{"compound": "polar Pca2₁ Hf0.5Zr0.5O2 with cation-site Ga and anion-site F fractions of 6.25% and 3.12% respectively", "system": "zero stress, single Hf15Zr15Ga2O62F2 SQS, homogeneous polarization switching via the tetragonal phase", "method": "r2SCAN", "remark": "not checked against measurements; the tetragonal structure is distorted", "ferroelectric switching energy barrier [meV per formula unit]": 48.3, "ΔE(reversed − initial), same dopant site occupancy [meV per formula unit]": 23.3, "ferroelectric polarization Ps along c, half of the total reversal 2P_s [μC/cm2]": 43.8}